Computed values

As measured, Gd2O3 (Ia-3) has a band gap of 5.2 eV.
Task: estimate the HSE result for A-type Gd2O3 (remark: doubtful: the k-points may have missed a band edge, or a crossing of bands).
Answer: theoretical bandgap 5.58 eV

Task: estimate the LDA result for a sheet of Cd3ZnCl8.
Answer: theoretical bandgap 4.01 eV

Q: What does GW (G0W0@PBE) give for MgZn2S3 [P3m1]?
A: The theoretical bandgap is 3.58 eV.

Q: What does HSE give for a sheet of HfSnS4?
A: The theoretical bandgap is 1.15 eV.

Task: estimate the GGA-PBEsol result for TiWO5 [I4mm].
Answer: theoretical bandgap 0.67 eV

Q: What does LDA give for W2TiVSe8 [Cmm2]?
A: The theoretical bandgap is 0.00 eV.

Task: estimate the HSE06@PBE result for trigonal GeBi2Sb2Te7 [P-3m1] (ε_biax = +1% in the (0001) plane) (remark: doubtful: the step to a band edge, which was taken from another method's bands, may not hold here).
Answer: theoretical bandgap 0.38 eV

Task: estimate the GGA-PBE result for rhombohedral Al8AsP3Sb4 [R3m] ([11-20] axis strained by +3%, remaining dimensions unchanged).
Answer: theoretical bandgap 0.21 eV